First-principles data

crystal, system, theory, remark, Bader atomic charge q(Al) in the electronic ground state [e], "final-state Bader charge of Al, including the core-hole charge [e]"
"bare, unpassivated (0001) surface of the α polymorph of Al2O3", "surface Al atom (bonded to 3 O, and to Cl of the adsorbate; 0.5 Å above the adsorbate-free surface's top heavy atom) beside reacted SiCl4 (split into Cl3Si (on Al and O) and Cl (on Al)), coverage 0.73 per nm²", r2SCAN on r2SCAN+rVV10 geometries, other products may be lower, 2.47, 2.89